PET-MAD-S 1.6 (machine-learned potential) gives Lu₃YC₂F₄ (No. 8) a bulk modulus B0 of 64 GPa. GGA-PBEsol gives CuRbCs₄O₂Se (No. 123) a bulk modulus B0 of 22 GPa. GGA-PBEsol gives Zn₃CdS₃Se (No. 156) a bulk modulus B0 of 69 GPa. rev-vdW-DF2 gives AsSCl (No. 186) a bulk modulus B0 of 29 GPa.